rearranged amorphous Si3N4 with NH2 and NH groups, one impact of a neutral 25 eV Ne atom, incident along the normal, aimed at a point 0.1 Å from the highest Si atom, on a line that passes 0.60 Å from H 0.7 Å above the top and 0.66 Å from N at the top, slab at 0 K, at the moment of the greatest force on the projectile
functional: r²SCAN molecular dynamics
remark: one trajectory, not a mean; a learned potential made the glass
force on the incident particle: 24.7 eV/Å
distance between the projectile and the nearest N atom: 1.46 Å
instantaneous penetration depth of the projectile from the topmost host atom (negative above it): -1.02 Å
projectile kinetic energy E_k: 10.59 eV

(100) surface of silicon, initially bare with p(2×2) buckled dimers, after addition of 10.2 chlorine atoms per square nanometer, one impact of a neutral 50 eV Ar atom, incident along the surface normal, impact point 0.1 Å from the centre of the widest gap among the topmost atoms, path 0.29 Å from Cl at 1.1 Å below the top and 0.60 Å from Si at 3.0 Å below the top, substrate at 0 K, snapshot at maximum force on the projectile
functional: r²SCAN molecular dynamics
remark: one trajectory, not a mean
force on the incident particle: 72.4 eV/Å
distance between the projectile and the nearest Cl atom: 1.36 Å
projectile kinetic energy E_k: 14.15 eV